{"formula": "CoSn2", "sg": "I4/mcm", "case": "+1.6% biaxial strain in the (100) plane, other dimensions held", "xc": "DFT-r2SCAN", "average DOS within approximately ±0.2 eV of the Fermi level [states/eV per atom]": 0.485, "strain energy per atom [meV atom⁻¹]": 7.711, "mean in-plane stress (negative in compression) [GPa]": 4.109}
{"formula": "MnAu5", "sg": "Cmmm", "xc": "DFT-PBEsol", "magnetic moment per atom [μB per atom]": 0.72}